DFT results

[MACE-MPA-0+D3(BJ) (machine-learned potential)] Sr3LaRuZnO8 [Amm2], +0.8% biaxial strain in the (100) plane: strain energy = 1.060 meV per atom, half-trace of the in-plane stress tensor (compression negative) = 1.496 GPa
[PET-OMAD-S (machine-learned potential)] L12 Pt3Sn [No. 221], +2% strain along [111], no Poisson relaxation: strain energy = 5.735 meV per atom, stress along the uniaxial loading direction (positive for tension) = 5.503 GPa
[SevenNet-l3i5 (machine-learned potential)] Rb2ZnSnTe4 [I-42m], -1.5% uniaxial strain along [001]: strain energy = 0.946 meV per atom, stress along the uniaxial loading direction (positive for tension) = -0.542 GPa
[PET-OMat-S (machine-learned potential)] La2Au3Al4Ge [No. 115], ε_[100] = -3%, uniaxial: strain energy = 6.356 meV per atom, stress along the uniaxial loading direction (positive for tension) = -3.141 GPa
[GFN1-xTB (tight binding)] Pd7Al [No. 139], +1.6% (001) biaxial strain: strain energy = 2.167 meV per atom, half-trace of the in-plane stress tensor (compression negative) = 0.822 GPa
[HSE12s] SrCu4Sn2 [No. 140], (001)-plane biaxial strain: +2.4%, cell clamped out of plane (remark: doubtful): strain energy = 10.29 meV per atom
[GFN1-xTB (tight binding)] Ga3AlAs3Sb [No. 160], +1.2% (0001) biaxial strain: strain energy = 2.458 meV per atom, half-trace of the in-plane stress tensor (compression negative) = 1.309 GPa
[PET-MAD-S 1.6 (machine-learned potential)] Cu2HgGeSe3Te [No. 8], ε_[010] = +1.2%, uniaxial: strain energy = 0.612 meV per atom, stress along the uniaxial loading direction (positive for tension) = 0.680 GPa